Computed values

* BiRh₂AsTe₂ (space group P2₁), carriers: holes, per-atom: 0.05: r2SCAN meta-GGA r2SCAN T_c for p-type doping of 0.05 holes per atom 1.4 K, superconducting critical temperature T_c at a hole doping of 0.05 per atom (anisotropic theory, r2SCAN) 1.5 K, r2SCAN electron-phonon coupling constant λ at a doping of 0.05 holes per atom 0.47, r2SCAN logarithmically averaged phonon energy ħω_log at a doping of 0.05 holes per atom 14.0 meV
* ZnAs₂ (zinc diarsenide) (space group Pna2₁), carriers: holes, per-atom: 0.05: r2SCAN meta-GGA r2SCAN T_c for p-type doping of 0.05 holes per atom 6.7 K, superconducting critical temperature T_c at a hole doping of 0.05 per atom (anisotropic theory, r2SCAN) 7.4 K, r2SCAN electron-phonon coupling constant λ at a doping of 0.05 holes per atom 0.78, r2SCAN logarithmically averaged phonon energy ħω_log at a doping of 0.05 holes per atom 13.7 meV